AlCdBaSi₂ in P3m1, No. 156 was studied in GGA-PBE, where its ρ equals 4.237 g/cm3, its mean nearest-neighbour distance equals 2.774 Å, its cell parameter a equals 4.375 Å, its cell parameter along the c axis equals 7.868 Å and its ⟨dNN⟩ (Ba site, 6-fold coordination) equals 3.364 Å. Within HSE06@PBE, a sheet of BiSbS3 is found to have a computed minimum direct energy gap of 1.684 eV. VHgCsF₆ in Imma, No. 74 was studied in PBE+U, where its cell parameter a equals 7.770 Å, its lattice parameter b equals 7.888 Å and its cell parameter along the c axis equals 10.70 Å. Within SCAN, Ag (elemental silver) is found to have a compression modulus of 110 GPa. In experiments on Ag (Fm-3m), the bulk modulus is 103.6 GPa. 21R-silicon carbide in R3m, No. 160 ((101̄0)-plane biaxial strain: +1.6%) was studied in PET-OMat-S (machine-learned potential), where its strain energy Es equals 8.509 meV atom⁻¹ and its mean in-plane normal stress in the tension-positive convention equals 7.908 GPa. Within HSE06@PBE, a freestanding sheet of Sn₃Se₄S₂ (uniaxial ΔL/L0 = -2% along the in-plane direction orthogonal to a shortest lattice vector) is found to have a computed minimum direct energy gap of 2.047 eV. MnNa₃P₂ in Ibam, No. 72 was studied in GGA-PBE, where its cell parameter a equals 6.909 Å, its lattice parameter b equals 12.76 Å and its cell parameter along the c axis equals 5.901 Å. Sn₂Cu₃Pd₃ in R3̄m, No. 166 (under 4 GPa) was studied in PET-OMAD-S (machine-learned potential), where its atomic volume equals 14.4 Å³ per atom. MnB₂ (manganese diboride) in P6/mmm, No. 191 (under 15 GPa) was studied in GGA-PBEsol, where its magnetization M equals 0.00 μB/atom. Measurements on MnB2 (AlB2 type, P6/mmm) at ambient pressure find a saturation moment per atom of 0.0633 μB. Within GGA-PBEsol, ordered Ge₂.₅Si₀.₅N₄ in Pm, No. 6 is found to have an average electron effective mass of 0.29 m₀. A freestanding sheet of LaLuTe₆ (-0.75% in-plane biaxial strain) was studied in GGA-PBE, where its mean nearest-neighbour distance equals 3.129 Å, its geometric thickness (center to center of the outermost atoms) equals 9.380 Å, its shortest bond length from Te to its first coordination sphere equals 3.060 Å and its maximum first-shell Te–neighbour separation r_max equals 3.414 Å. Within r2SCAN meta-GGA, β-tin(IV) nitride (P63/m before relaxation) is found to have a cell parameter a of 8.857 Å, a cell parameter along the c axis of 3.439 Å, a ρ of 5.859 g/cm3, a mean nearest-neighbour distance of 2.032 Å and a minimum nearest-neighbour distance for Sn of 2.028 Å. Measurements on Sn3N4 (γ, spinel, Fd-3m) find a density of 7.42 g/cm³. Within SevenNet-0 (machine-learned potential), NiPtMo in Imm2, No. 44 (uniaxial [001] strain of +1%) is found to have an atomic volume of 13.9 Å³ per atom. rock-salt VC in Fm-3m was studied in SCAN, where its density of states N(E) averaged over approximately EF ± 0.2 eV equals 0.537 states/eV per atom, its mean magnitude of the group velocity on the Fermi surface equals 4.906 10⁵ m/s, its G_Hill equals 245.5 GPa, its VRH-averaged elastic modulus E equals 592.6 GPa, its C11 equals 669.6 GPa and its C12 equals 170.8 GPa. In experiments on VC (Fm-3m), the shear modulus is 157 GPa (298 K) and the Young's modulus is 434 GPa (ceramic, 298 K, self-bonded sintered compact). IrFe₂OsTa₄ in R3̄m, No. 166 (uniaxial [0001] strain of -1.2%) was studied in PW91, where its magnetization M equals 0.44 μB/atom. Within DFT-LDA, In6AlAs4Sb3 in Imm2 (-1% biaxial strain in the (001) plane) is found to have a strain energy Es of 1.378 meV atom⁻¹ and a mean in-plane normal stress in the tension-positive convention of -0.750 GPa.